a-InGaZnO4 model prepared by cooling at 3 K/ps, nearest metal to an H on metal at an O vacancy holding one H (charge -1; with two electrons trapped on metals) by r²SCAN ΔSCF (remark: not checked against measurements; a learned potential made the glass; most sites may ionize in a larger cell; some sites include a lasting rearrangement of the glass; most sites are probably less stable than at charge +1) → Ga 2p binding energy shift scatter (1σ, 6 sites where the selected atom is Ga) 0.30 eV
Si0.5Ge0.5(100)-(2×1), with one H on each dimer atom, reaction Si-H* + MoO2Cl2 → Si-MoO2Cl* + HCl (ligand exchange on a hydrogen-ended surface), 1.22 nm² cell by transition-state theory on r²SCAN+rVV10 (remark: not checked against measurements; one random arrangement of the alloy) → decadic logarithm of the rate per available site in 1/s, from the gas phase over the barrier, at 1 Torr and 100 °C -9.8, decadic logarithm of the rate per available site in 1/s, from the gas phase over the barrier, at 1 Torr and 200 °C -7.5, decadic logarithm of the rate per available site in 1/s, from the gas phase over the barrier, at 1 Torr and 300 °C -5.9, decadic logarithm of the rate per available site in 1/s, from the gas phase over the barrier, at 1 Torr and 400 °C -4.8, common logarithm of the rate constant in s⁻¹ for the adsorbed reactant to cross the barrier at 100 °C -3.4, common logarithm of the rate constant in s⁻¹ for the adsorbed reactant to cross the barrier at 200 °C 0.0
WSi2 in I4/mmm, Na on W's site, rich limits set by the pure elements or spontaneous vacancies, ignoring other compounds by DFT-r2SCAN (remark: not checked against measurements; may not be converged with the cell's size) → Na impurity formation energy in the W-rich limit, referenced to bulk Na 4.34 eV, Na impurity formation energy in the Si-rich limit, referenced to bulk Na 3.41 eV
IrF2 adsorbed on Ir(211) precovered with 3.7 N per nm², 1.09 nm² cell by rev-vdW-DF2 (remark: an adsorbed state may be short-lived) → q_Bader(ads) -0.49 e, adsorbate-induced work function change 0.46 eV, highest adsorbate normal-mode frequency (harmonic approximation) 582 cm⁻¹
amorphous In-Ga-Zn oxide (In:Ga:Zn = 3:1:2), O atom (bonded to 1 In and 3 Zn; 3.10 Å from the defect) at an O vacancy (charge +2; the missing O was bonded to 1 In, 1 Ga and 2 Zn; nearest metals Ga at 1.9 Å, In at 2.4 Å, Zn at 2.4 Å, Zn at 2.9 Å and Zn at 3.0 Å) by DFT-r2SCAN (remark: not checked against measurements; a learned potential made the glass; includes a lasting rearrangement of the glass; without the cell's charged background, about 0.2 eV higher per unit of positive charge; with the core hole its sign may differ) → initial-state contribution to the O 1s binding energy shift from the average over O atoms in the defect-free film 0.25 eV, O 1s binding energy shift without final-state effects, relative to the same atom in the absence of the defect 0.13 eV
near-interfacial O_i defect in an a-Al2O3/a-InGa3Zn2O8 stack, 0.9 Å into the amorphous InGa3Zn2O8 from interface 2, bonded to 1 Al + 1 Ga + 1 O at charge +2, bonded to 1 Ga + 1 In + 1 Zn at charge -2 by DFT-HSE06 (remark: one site in one model; a metastable level; includes a wider rearrangement of the stack; the defect moves or rebonds away from this site; not converged with the cell's size; its depth differs with its charge; this method missed its lab check) → thermodynamic transition level ε(-1/-2) relative to the valence band maximum of amorphous InGa3Zn2O8 1.12 eV, trap depth below the conduction band of amorphous InGa3Zn2O8, -1/-2 transition 1.74 eV, thermodynamic transition level ε(-1/-2) relative to the valence band maximum of amorphous Al2O3 0.74 eV, trap depth below the conduction band of amorphous Al2O3, -1/-2 transition 4.70 eV
disordered RuO2 layer on Ru(0001), with 3.8 OH per nm² (a model of ruthenium's native oxide), reaction MoCl5 → MoCl4* + Cl*, 1.57 nm² cell, gas at 10 Pa by transition-state theory on optB88-vdW//r²SCAN+rVV10 (remark: r2SCAN+rVV10 missed its lab check on sticking probabilities; a lower path may exist; its electronic state is in doubt; one patch of a glass that a learned potential made; other bonds change too) → log10 kr (reverse reaction, kr in s⁻¹) at 250 °C 8.5
an isolated pair of neutral In and W atoms, lowest electronic state found, relative to the separate atoms by scalar-relativistic Hartree-Fock (remark: not checked against measurements; lacks spin-orbit coupling, which matters here) → interaction energy at a separation of 1.8 Å 12.63 eV, interaction energy at a separation of 2 Å 5.854 eV, interaction energy at a separation of 2.2 Å 2.488 eV, interaction energy at a separation of 2.4 Å 0.843 eV, interaction energy at a separation of 2.6 Å 0.132 eV
wurtzite ZnO in P63mc, Sb on Zn's site by r²SCAN with HSE06 band edges → E_ZPL (hole capture, initial charge +1) 1.32 eV, structural relaxation energy after a defect of charge +1 captures a hole 0.64 eV, avg. phonon energy (h⁺ capture at q = +1) 54 meV, HR factor S, lower limit (h⁺ capture, charge state +1) 11.9, classical hole capture barrier from the configuration coordinate diagram (initial charge +1) 0.18 eV, free-to-bound emission linewidth at 300 K (hole capture in charge state +1) 0.50 eV
Nb in Im-3m, unsupported (100) film with a thickness of 0.5 nm, made, 3 ML thick by DFT-r2SCAN → electronic density of states at the Fermi energy, N(EF) 0.967 states/(eV atom)
GaMe adsorbed on α-cristobalite SiO2(101) with 4.9 single silanols per nm², coverage 0.61 per nm², intact by r²SCAN+rVV10 (remark: this method missed its lab check; at best metastable, as a reacted form is lower in r2SCAN+rVV10) → adsorption energy E_ads (negative = exothermic) -0.75 eV
C6H6 adsorbed on Ru(10-15), slab area 1.69 × 10⁻¹⁴ cm² per cell by rev-vdW-DF2 (remark: not checked against measurements; a forced packing, past saturation) → average binding energy per adsorbate at 3.0 per nm², with negative meaning bound -1.67 eV
Si–C bond cleavage in the SiC or SiCO cluster model Si(OH)3-CH2CH2SiH3 by HF2⁻ in aqueous solution, 3 additional explicit water molecules, 1 M etchant, direct pathway without adduct formation by ωB97M-V/C-PCM//B3LYP-D4 (remark: this method missed its lab check; the change with temperature is unreliable) → log10(k_Eyring/s⁻¹) per bond at 80 °C with 1 mol/L etchant -13.2
Pb2ZrTiO6 in R3m, point defect Cu(Pb), at the 3a Wyckoff position with 9 O nearest neighbours, average distance 2.77 Å by r²SCAN with HSE06 band edges (remark: a charge may not be stable; less sure for a partly filled d or f shell; the host's gap is unsure; this method missed its lab check) → (0/-) charge transition level above the VBM 2.16 eV, (0/-) charge transition level below the CBM 1.72 eV
bare Ru(0001) vs. a-HfO2 (6.7 OH/nm²), initial uptake of HfCl4 after the inhibitor diethyl disulfide (100 Pa; a full layer wherever it stays), precursor supplied at 10 Pa by transition-state theory on optB88-vdW//r²SCAN+rVV10 (no better than guessing on published processes) (remark: r2SCAN+rVV10 missed its lab check on sticking probabilities; first steps on ideal surfaces, not a film's selectivity; one patch of a glass that a learned potential made; this approach missed its lab check on selectivity; uptake on HfO2 may be too high; uptake on Ru(0001) is rough) → log10[uptake rate on Ru(0001) / uptake rate on HfO2] at 150 °C -6.0
reaction AlH2(Cp)* → AlH2* + (Cp)* on Al-terminated γ-TiAl(110) by RPBE//rev-vdW-DF2 → transition-state energy relative to the gas-phase reactant -0.63 eV
polar Pca2₁ phase of ZrO2 with 12.5 cat.% La and 12.5 cat.% Nb, zero external stress, one Zr24La4Nb4O64 SQS supercell, one domain, index 1 for the long axis and 3 for the polar axis, pointing along P relative to fluorite by DFT (LDA) (remark: not checked against measurements) → stiffness matrix element C44 65 GPa, stiffness matrix element C55 55 GPa, stiffness matrix element C66 92 GPa
Ti solute atom in the Σ9 (114)/[1-10] symmetric tilt GB of face-centred cubic Cu, 1.08 nm² per solute atom by DFT-r2SCAN (remark: not checked against measurements) → surface segregation energy from a substitutional site in bulk Cu, solute left at its as-cleaved site (negative if bound) -0.05 eV
wurtzite Ga0.75Sc0.25N with O on 6.25% of the anion sites and compensating vacancies on 2.08% of the cation sites, stress-free, one quasi-random Ga35Sc12N45O3 cell by r²SCAN+rVV10 → mean Z* of O normal to the c axis -2.18 e, mean c-axis Born effective charge of O -2.92 e
BN in F-43m, point defect v(N), charge 0, spin 1/2, about D2d symmetry, nucleus: N with 4 B at 1.56 Å, 3.89 Å from the atom with the most spin, mean of 8 alike by DFT-HSE06 → ¹⁴N isotropic hyperfine coupling constant 0.94 MHz, axial part b of the ¹⁴N hyperfine interaction (A∥ = a_iso + 2b) 0.16 MHz, ¹⁴N NQCC -0.02 MHz, spin density integrated over the atom's Voronoi cell 0.002 electrons, p-orbital spin population in the atom's PAW sphere 0.001 electrons
the aqueous equilibrium [Mo(OH)2(H2O)4]⁺ ⇌ [Mo(OH)3(H2O)3] + H⁺ by PBE0-D3(BJ)/SMD//B3LYP-D4 with 12 explicit outer waters (remark: the same calculation in ωB97M-V/SMD missed its lab check; the method's mean absolute error on like measurements is 2.2 log units) → acidity constant pK_a at 25 °C 8.1
single Mn atom adsorbed on monolayer 1T-HfS2 by transition-state theory on PBEsol with r²SCAN+rVV10's prefactor (remark: the same calculation in r2SCAN+rVV10 missed its lab check on barriers) → single-path hopping rate in the most favorable direction at 25 °C 0.013 s⁻¹, single-path hopping rate in the most favorable direction at 100 °C 11 s⁻¹, single-path hopping rate in the most favorable direction at 250 °C 23000 s⁻¹, single-path hopping rate in the most favorable direction at 400 °C 1.6e+06 s⁻¹
interstitial N2 molecule in a-InGaZnO of composition In:Ga:Zn = 1:1:4, avg. of sites next to voids, EC − EF = 0, ref. N2(g) by DFT-r2SCAN (remark: a learned potential made the glass; not checked against measurements; without dispersion) → energy of formation for charge state 0 0.79 eV
an isolated pair of neutral Cd and Hf atoms, lowest electronic state found, relative to the separate atoms by scalar-relativistic MP2 (remark: not checked against measurements; lacks spin-orbit coupling, which matters here) → interaction energy at a separation of 1.1 Å 159.4 eV, interaction energy at a separation of 1.2 Å 103.8 eV, interaction energy at a separation of 1.3 Å 68.30 eV, interaction energy at a separation of 1.4 Å 45.39 eV, interaction energy at a separation of 1.5 Å 30.52 eV, interaction energy at a separation of 1.6 Å 20.77 eV